First-principles data

We ran r2SCAN on ZrPd2Pt5 (space group Fmmm) and found that its shortest Pd–Pt distance is 2.79 angstrom and its shortest Zr–Pt distance is 2.81 angstrom. We ran r2SCAN on MnNi3 (space group Pmmn) and found that its 3d-projected local density of states at the Fermi level per eV per manganese atom is 0.38 and its 3d-projected local density of states at the Fermi level per eV per nickel atom is 0.69. We ran r2SCAN on Nb5Ru6Ga (space group C2/m) and found that its real part ε1 of the complex permittivity for 633 nm light is 11 and its imaginary dielectric function ε2(633 nm) is 33. We ran r2SCAN on CoFeTi4S8 (space group P-1) and found that its elastic constant C44 is 53.7 GPa, its elastic constant C55 is 58.9 GPa, its elastic constant C66 is 56.9 GPa, its elastic constant C14 is -2.5 GPa, its elastic constant C15 is -2.2 GPa and its elastic constant C16 is 7.6 GPa. When Tl2LaYS4 (space group P2/m) is calculated with r2SCAN+rVV10, the energy above the convex hull is 17 meV atom⁻¹, the cohesive energy (E_coh) is 4.92 eV per atom, the mass density is 5.81 g/cm3 and the ΔEf with SOC is -1.687 eV per atom. We ran GW (G0W0@r2SCAN) on hocartite (Ag2FeSnS4) and found that its theoretical electronic band gap is 0.64 eV. When K3DySi2O7 (space group P63/mcm) is calculated with r2SCAN, the electric field gradient (EFG) Vzz at silicon nuclei is 2.65 ×10²¹ V/m² and the (Vxx − Vyy)/Vzz at the Si site is 0.17. We ran r2SCAN+rVV10 on Rb2Tl2PbBr6 (space group C2/m) and found that its electric field gradient (EFG) Vzz at lead nuclei is 0.43 ×10²¹ V/m² and its (Vxx − Vyy)/Vzz at the Pb site is 0.55.